Calculations on Ru2ScHo2Si3 [Cmcm] with a search for other structures (r²SCAN, from learned potentials' guesses) yield a height above the crystal of the lowest other structure that a search finds of 57 meV per atom.
With r²SCAN+rVV10, we obtain for an AlBiBa2S5(100) slab [Pnma] a surface energy of 0.53 J/m².